DFT results

With r2SCAN meta-GGA, we obtain for Hf3CrNi12 in P4/mmm a nearest neighbours (Cr–Ni) of 2.50 Å, a nearest neighbours (Ni–Ni) of 2.50 Å and a nearest neighbours (Hf–Ni) of 2.59 Å.
Calculations on Rb3LiTc2O8 in P-3m1 with r2SCAN meta-GGA yield a nearest neighbours (Tc–O) of 1.74 Å, a nearest neighbours (Li–O) of 2.30 Å and a nearest neighbours (Rb–O) of 2.73 Å.
With r²SCAN+rVV10, we obtain for C12H14Cl2N2OS in P-1 a nearest neighbours (H–N) of 1.02 Å, a nearest neighbours (C–H) of 1.08 Å, a nearest neighbours (C–O) of 1.23 Å, a nearest neighbours (C–N) of 1.34 Å, a nearest neighbours (C–C) of 1.38 Å and a nearest neighbours (C–S) of 1.67 Å.
Calculations on K2Na4Co2O5 in P42/mnm with r²SCAN+U yield a nearest neighbours (Co–O) of 1.81 Å, a nearest neighbours (Na–O) of 2.26 Å and a nearest neighbours (K–O) of 2.71 Å.